Computed values

YF3 (Fm-3m)
functional: DFT (PBEsol)
hole mass (harmonic mean over directions): 2.326 m_e

hexagonal LiO, uniaxial [11-20] strain of +1%
functional: DFT (PBEsol)
remark: doubtful
hole mass (harmonic mean over directions): 2.653 m_e

CaCl2-type CaBr2
functional: GLLB-SC
hole mass (harmonic mean over directions): 1.035 m_e

ordered Mg2Hf0.5Ti0.5O4 (#17)
functional: TPSS
remark: doubtful
hole mass (harmonic mean over directions): 1.340 m_e

ordered HgBr0.5I0.5 (#107), under biaxial strain of +2% in the (110) plane
functional: r2SCAN meta-GGA
hole mass (harmonic mean over directions): 1.093 m_e
energy relative to the unstrained cell: 5.024 meV/atom
mean in-plane stress, positive in tension: 1.093 GPa

Pb2HfZrO6 (P4mm), +1% biaxial strain in the (100) plane
functional: DFT (PBE)
remark: doubtful
hole mass (harmonic mean over directions): 0.606 m_e

HfS2, sheet
functional: DFT (PBEsol)
hole mass (harmonic mean over directions): 0.238 m_e
mean in-plane Young's modulus of the sheet: 81.45 N/m

ordered Sn0.25Ge0.25Si0.5O2 (#35), biaxially strained by +1.6% in the (100) plane, cell otherwise fixed
functional: DFT (PBEsol)
hole mass (harmonic mean over directions): 1.434 m_e
energy relative to the unstrained cell: 9.184 meV/atom
mean in-plane stress, positive in tension: 9.974 GPa

Ga5AlP3As3 (#8), uniaxial [100] strain of +1%
functional: DFT (PBEsol)
hole mass (harmonic mean over directions): 0.166 m_e
energy relative to the unstrained cell: 0.606 meV/atom
uniaxial stress, positive in tension: 0.919 GPa

ordered Mo0.25W0.75S1.5Se0.5 (#8), uniaxial [001] strain of +0.8%
functional: r2SCAN meta-GGA
hole mass (harmonic mean over directions): 0.663 m_e

LaP3O9 (#20)
functional: DFT (PBEsol)
remark: doubtful
hole mass (harmonic mean over directions): 3.267 m_e

ordered W0.5Mo0.5SSe (#8), under biaxial strain of +1.5% in the (100) plane
functional: GFN1-xTB (tight binding)
remark: doubtful: it relaxed to a cell whose proportions differ from the given one's by over 8%
hole mass (harmonic mean over directions): 0.839 m_e
energy relative to the unstrained cell: 4.863 meV/atom
mean in-plane stress, positive in tension: 2.785 GPa

Cs2LiSbI6 (Fm-3m)
functional: r2SCAN meta-GGA
hole mass (harmonic mean over directions): 1.004 m_e

Cs2PbGeI6 (#225)
functional: r2SCAN+rVV10
hole mass (harmonic mean over directions): 0.088 m_e

PbSc2B2S7 (R32)
functional: mBJ
hole mass (harmonic mean over directions): 1.859 m_e

Mg4GeSiO8 (C2/m), on the lattice of Mg4SnSiO8
functional: r2SCAN meta-GGA
remark: doubtful
hole mass (harmonic mean over directions): 3.193 m_e

ordered W0.5Mo0.5Se2 (#187), biaxially strained by +2.4% in the (0001) plane, cell otherwise fixed
functional: PBE+D3(BJ)
hole mass (harmonic mean over directions): 0.791 m_e
energy relative to the unstrained cell: 15.31 meV/atom
mean in-plane stress, positive in tension: 5.041 GPa

PbTeO3 (#11), uniaxial [010] strain of -1%
functional: r2SCAN+rVV10
hole mass (harmonic mean over directions): 1.870 m_e
energy relative to the unstrained cell: 0.397 meV/atom
uniaxial stress, positive in tension: -0.721 GPa

ZnSn3O4 (P4mm)
functional: rev-vdW-DF2
hole mass (harmonic mean over directions): 0.918 m_e

Al3InN4 (Cm)
functional: r2SCAN meta-GGA
remark: doubtful
hole mass (harmonic mean over directions): 0.914 m_e

orthorhombic ZnGeN2 (Pna21)
functional: DFT (PBE)
hole mass (harmonic mean over directions): 0.490 m_e

Ga2AlSbAs2 (Cm), +2% biaxial strain in the (001) plane
functional: DFT (PBEsol)
hole mass (harmonic mean over directions): 0.076 m_e
energy relative to the unstrained cell: 6.862 meV/atom
mean in-plane stress, positive in tension: 2.213 GPa

hafnium zirconium oxide HfZr2O6 (#5)
functional: DFT (PBE)
remark: doubtful
hole mass (harmonic mean over directions): 2.163 m_e

ordered In0.2Ga0.4Al0.4As (#119), under biaxial strain of +1% in the (001) plane
functional: DFT (PBEsol)
hole mass (harmonic mean over directions): 0.106 m_e
energy relative to the unstrained cell: 1.335 meV/atom
mean in-plane stress, positive in tension: 0.948 GPa